We ran revPBE+D3(BJ) on ordered Zn0.8Cd0.2S0.6Se0.4 (space group Cm, #8) (remark: doubtful: it includes the strain energy of another functional's geometry) and found that its ΔE_mix vs. Cm Cd5S3Se2 and Cm Zn5S3Se2 is 6.609 meV/atom.